DFT results

tetragonal Al3 Ti1 (space group I4/mmm, No. 139), randomly distributed Ti_Al substitutional defects, Strukturbericht D0_22, 6.2 per 100 sites (8% on the Al sublattice), moments initially set parallel
functional: PBEsol
remark: relaxed without spin
shortest distance from Ti to the nearest Ti: 2.68 Å
shortest distance from Ti to the nearest Al: 2.65 Å
shortest distance from Al to the nearest Al: 2.68 Å

tetragonal Al2 Cu1 (space group I4/mcm, No. 140), randomly distributed Ti_Al substitutional defects, concentration 4% on the aluminum sublattice, 2.9 per 100 sites overall
functional: PBEsol
shortest distance from Ti to the nearest Ti: 3.43 Å
shortest distance from Ti to the nearest Cu: 2.61 Å
shortest distance from Ti to the nearest Al: 2.64 Å
shortest distance from Cu to the nearest Cu: 2.36 Å
shortest distance from Cu to the nearest Al: 2.45 Å
shortest distance from Al to the nearest Al: 2.62 Å